| Formula | Space group | Case | Method | Remark | Energy relative to the diamond cubic phase [meV atom⁻¹] |
|---|---|---|---|---|---|
| Si-II | - | - | RPBE | doubtful: it includes the strain energy of another functional's geometry | 376.3 |
| Ge | I4/mmm | started as I4/mmm | PET-OMat-S (machine-learned potential) | - | 339.1 |
| hcp Sn | P63/mmc | - | WC | doubtful: it includes the strain energy of another functional's geometry | -7.62 |